r2SCAN predicts that an O atom (bonded to 1 In, 1 Ga and 2 Zn; 3.45 Å from the defect) at an O vacancy (charge 0; the missing O was bonded to 1 Ga and 3 Zn; nearest metals Ga at 1.6 Å, Zn at 1.7 Å, Zn at 2.5 Å, Zn at 2.6 Å and Zn at 3.7 Å) in underdense amorphous InGaZnO4 of density 5.24 g/cm³ (remark: not checked against measurements; a learned potential made the glass; with the core hole its sign may differ) has an O 1s BE shift (initial state only) vs. mean O BE of the defect-free film of -0.54 eV and an initial-state O 1s core-level binding energy shift relative to the same atom in the defect-free structure of -0.20 eV.